First-principles data

orthorhombic In<sub>4</sub>As<sub>2</sub>Se<sub>3</sub> in Imm2, orthorhombic was studied in r2SCAN, where its E<sub>f</sub> equals -0.55 eV/atom.
tetragonal Ti<sub>3</sub>PtN in I4/mcm, tetragonal was studied in r²SCAN+rVV10, where its E<sub>f</sub> equals -1.38 eV/atom.
Ga2TeSe2 in I41md was studied in r²SCAN+rVV10, where its E<sub>f</sub> equals -0.60 eV/atom.
tetragonal YThP<sub>2</sub> in P4/nmm, tetragonal was studied in r2SCAN, where its E<sub>f</sub> equals -1.81 eV/atom.
Within r2SCAN, monoclinic FrB<sub>3</sub>O<sub>5</sub> in C2/c, monoclinic is found to have an E<sub>f</sub> of -2.51 eV/atom.
Within r²SCAN+rVV10, C15 LuAl<sub>2</sub> is found to have an E<sub>f</sub> of -0.55 eV/atom.
tetragonal Sr<sub>2</sub>NbO<sub>4</sub> in P4/mmm, tetragonal was studied in r2SCAN, where its E<sub>f</sub> equals -3.03 eV/atom.
Within r2SCAN, trigonal Au<sub>3</sub>Zn<sub>2</sub>Sn in P-3m1, trigonal is found to have an E<sub>f</sub> of -0.10 eV/atom.
PdBe3 in P63/mmc was studied in PBE, where its E<sub>f</sub> equals -0.31 eV/atom.
Within r2SCAN, cubic PdHgPb in F-43m, cubic is found to have an E<sub>f</sub> of -0.17 eV/atom.
monoclinic Tm<sub>2</sub>Ag<sub>4</sub>Zn<sub>3</sub> in C2/m, monoclinic was studied in r2SCAN, where its E<sub>f</sub> equals -0.34 eV/atom.
Within r2SCAN, monoclinic GaRhO<sub>3</sub> in C2/m, monoclinic is found to have an E<sub>f</sub> of -1.46 eV/atom.
Within HSE06, cubic Na<sub>3</sub>AuO in Pm-3m, cubic is found to have an E<sub>f</sub> of -0.79 eV/atom.
rhombohedral Na<sub>2</sub>LiCoF<sub>6</sub> in R-3, rhombohedral (no spin) was studied in r²SCAN+U, where its E<sub>f</sub> equals -2.73 eV/atom.
HoP in Fm-3m was studied in r2SCAN, where its E<sub>f</sub> equals -1.87 eV/atom.
Within HSE06, orthorhombic ZnGaSnP<sub>3</sub> in C222<sub>1</sub>, orthorhombic is found to have an E<sub>f</sub> of -0.34 eV/atom.
BaRhIrP2 in P3121 was studied in r2SCAN, where its E<sub>f</sub> equals -1.02 eV/atom.
Within r2SCAN, monoclinic AgPbMgF<sub>5</sub> in Pm, monoclinic is found to have an E<sub>f</sub> of -2.64 eV/atom.
Within r2SCAN, hexagonal boron nitride (BN) in P-6m2, hexagonal is found to have an E<sub>f</sub> of -1.37 eV/atom. When BN (phase not stated) is measured, the formation enthalpy is -252 kJ/mol (298 K).
YCdSb in P4/nmm was studied in r2SCAN, where its E<sub>f</sub> equals -0.74 eV/atom.
orthorhombic K<sub>2</sub>Li<sub>3</sub>AlSe<sub>4</sub> in C222, orthorhombic was studied in r2SCAN, where its E<sub>f</sub> equals -1.43 eV/atom.
Within r2SCAN, hexagonal Li<sub>6</sub>BeSi<sub>2</sub> in P-6m2, hexagonal is found to have an E<sub>f</sub> of -0.20 eV/atom.
triclinic LiBeBO<sub>3</sub> in P-1, triclinic was studied in r2SCAN, where its E<sub>f</sub> equals -2.69 eV/atom.
Within PBEsol, LiCaSb in P63mc is found to have an E<sub>f</sub> of -0.95 eV/atom.
Within r2SCAN, tetragonal CaPt<sub>2</sub>ZnH in P4/mmm, tetragonal is found to have an E<sub>f</sub> of -0.68 eV/atom.
Within r2SCAN, cubic sodium hydride (NaH) in F-43m, cubic is found to have an E<sub>f</sub> of -0.22 eV/atom. Experimentally, NaH (rock salt, Fm-3m) has a formation enthalpy of -56.31 kJ/mol.
SrB2O4 in R-3 was studied in r²SCAN+rVV10, where its E<sub>f</sub> equals -2.90 eV/atom.
Within r2SCAN, trigonal KNaZn<sub>2</sub>As<sub>2</sub> in P-3m1, trigonal is found to have an E<sub>f</sub> of -0.57 eV/atom.
Within r2SCAN, Nb2In7C in R-3m is found to have an E<sub>f</sub> of -0.19 eV/atom.
Within r2SCAN, cubic LaAgPb in F-43m, cubic is found to have an E<sub>f</sub> of -0.58 eV/atom.
NaAg2As2 in I4/mmm was studied in r2SCAN, where its E<sub>f</sub> equals -0.18 eV/atom.
orthorhombic KCu<sub>2</sub>NbS<sub>4</sub> in Ama2, orthorhombic was studied in r²SCAN+rVV10, where its E<sub>f</sub> equals -0.98 eV/atom.